r2SCAN ΔSCF on r2SCAN+rVV10 geometries predicts that a surface Ru atom (bonded to 6 Al and 4 Ru, and to N of the adsorbate; 0.1 Å above the adsorbate-free surface's top heavy atom) beside intact adsorbed aniline on bare RuAl(110) surface (1.00 nm⁻² coverage) (remark: its lab check passed, but had no case like this) has an E$_B$(Ru 3d5/2) − E$_B$(substrate Ru 3d5/2) of 0.12 eV, an initial-state contribution to the substrate-referenced ruthenium 3d5/2 binding-energy shift of 0.22 eV and a final-state term of ΔE$_B$(Ru 3d5/2) relative to the substrate peak of -0.10 eV.